Calculated properties

In4GaN5 (I-4), Si substituting for N (next to 4 In), 1 in 15 | LDA | computed HOMO-LUMO gap: 0.000 eV
CoPt2Ni3 (Cm) | MACE-MPA-0 (machine-learned potential) | ΔH_f: -0.04 eV/atom
Ge3NiPt4Sr2 (P-4m2), neutral nickel-on-platinum antisite (site 3 of 3), 30-atom cell, μ_i = μ_i(pure element) | GGA-PBEsol | formation enthalpy: 0.76 eV
Cl6KRb2Ti (R-3) | PET-OMat-S (machine-learned potential) | bulk modulus: 16 GPa
InGaAlSb3 (Amm2), Zn substituting for Al, 1 in 4 | HSE | energy of substitution: 0.06 eV
AsSr(11-20) (P-6m2), 14.4 Å slab | r²SCAN+SOC | VBM depth below vacuum: 2.51 eV
rutile vanadium dioxide(001) (P4_2/mnm), 5.6 Å slab | GGA-PBEsol | surface energy: 1.25 J/m^2
Cl6TiV (C2/m), zirconium incorporated on the vanadium sublattice, substituted fraction x = 1/4 | rVV10 | energy of substitution: -2.20 eV